At the r2SCAN meta-GGA level, a (100)-oriented surface of Zn$_{16}$Mg$_{16}$OTe$_{31}$ in Cmm2 shows a γ$_{surf}$ of 0.29 J/m².
At the r2SCAN meta-GGA level, a ($\bar{1}$11)-oriented surface of Pr$_{10}$Ge$_6$O$_{27}$ in P1 shows a γ$_{surf}$ of 1.24 J/m².
According to r2SCAN meta-GGA, a (100)-oriented surface of Cd$_7$Mg$_{23}$AgTlO$_{32}$ in Cm (remark: may be polar) has a γ$_{surf}$ of 1.21 J/m².
According to r2SCAN+rVV10, the (110) surface of Ac2MgHfTe6 in P21/c has a γ$_{surf}$ of 0.61 J/m².
At the r2SCAN+rVV10 level, the (010) surface of AgInS2 in Pna21 shows a γ$_{surf}$ of 0.54 J/m².
At the r2SCAN+rVV10 level, a (021)-oriented surface of CrSc$_{22}$GdTe$_{12}$S$_{24}$ in Pmm2 shows a γ$_{surf}$ of 0.53 J/m².
At the r2SCAN meta-GGA level, a (112)-oriented surface of CoTiP in Pnma (non-spin-polarized) shows a γ$_{surf}$ of 2.32 J/m².
At the r2SCAN meta-GGA level, a (111)-oriented surface of austenite (iron) shows a γ$_{surf}$ of 2.42 J/m². In the lab, Fe (γ, Fm-3m) shows a mean surface energy of 2.15 J/m² (high temperature, near melting point).